Simulation summary

Calculations on the junction between Zn0.8125Mg0.1875O and ZnO grown on Cd0.0625Zn0.9375O(0001) with HSE06+SOC yield a conduction band offset of the second layer with respect to the first layer of -0.265 eV, a computed bandgap of the first layer of 2.865 eV and a computed bandgap of the second layer of 2.476 eV.